First-principles data

- hydroxylated monoclinic HfO<sub>2</sub>(-111) surface (2.3 terminal OH/nm², 2.3 bridging OH/nm²), Si atom (bonded to C and 3 Cl, and to O of the surface) of intact adsorbed SiMeCl3, adsorbed at a surface density of 0.76 × 10¹⁴ per cm²: HSE06 ΔSCF on r2SCAN+rVV10 geometries (remark: not checked against measurements; at best metastable, as a reacted form is lower) core-level Si 2p3/2 binding-energy shift (relative to Si bonded to C and 3 Cl in gaseous SiMeCl3) -0.96 eV
- single Co atom inserted into an amorphous SiCN:H network with 21 at.% H, q = +3, E<sub>F</sub> = E<sub>g</sub>/2 above the VBM, average of the lowest-energy sites of all cells: PBEsol on r2SCAN geometries (remark: not checked against measurements; the glass is a bond-switching model; the guest binds to a flaw of the glass in some cells; the glass settled further in some cells; this method may prefer other sites) solution energy (against bulk Co) 4.52 eV, solution energy (against a free Co atom) -1.30 eV